| compound | space group | case | theory | remark | change in the relaxed work of separation per Ta atom (its segregation energy from the crystal to the new surface, negative if it embrittles) [eV] | relative change in the relaxed work of separation (from the pure crystal's) [%] |
|---|---|---|---|---|---|---|
| Ru | P6₃/mmc | cleavage through a sheet of Ta on Ru sites in the (0001) plane, Ta coverage of the plane 15.79 atoms nm⁻² or 1 per primitive 1×1 cell, no net cell charge, cleavage through a 2.13 Å interlayer gap | RPBE on rescaled r2SCAN geometries | the same calculation in r2SCAN missed its lab check; may be of another magnetic state | 0.08 | 4.1 |